Computed values

Task: estimate the rVV10 result for AuAlSe2 (P-4m2).
Answer: E_form -0.3 eV per atom

Q: What does MACE-MPA-0 (machine-learned potential) give for Li3NbO4 (I4/mmm)?
A: The E_form is -2.4 eV per atom.